First-principles data

amorphous InGaZnO₄ with a low mass density of 4.75 g cm⁻³, In atom (with a share of the trapped electrons; neighbours O at 2.14, 2.17, 2.19 and 2.54 Å; nearest metal Ga at 2.62 Å; 1.91 Å from the defect) at an O vacancy (charge 0; the missing O was bonded to 2 In and 1 Ga; nearest metals Ga at 1.9 Å, In at 1.9 Å, In at 2.4 Å, Zn at 3.3 Å and Zn at 3.4 Å); DFT-r2SCAN (remark: a learned potential made the glass; the structure isn't a minimum in HSE06); gain of s electrons in the atom's sphere (relative to the same atom without the defect): 0.15